Computed values

Task: estimate the AM05 result for HfSnH4 (R-3m).
Answer: density of states within about 0.4 eV of the Fermi level 0.241 states/eV per atom

Task: estimate the PBEsol result for PtNiZn2 (Pmmm).
Answer: density of states within about 0.4 eV of the Fermi level 0.311 states/eV per atom

Task: estimate the r²SCAN result for Cu3TeSe (P4mm) (m/n superlattice, m = 1, n = 1).
Answer: density of states within about 0.4 eV of the Fermi level 0.388 states/eV per atom

Task: estimate the LDA result for Pb2CGe (P63mc).
Answer: density of states within about 0.4 eV of the Fermi level 0.341 states/eV per atom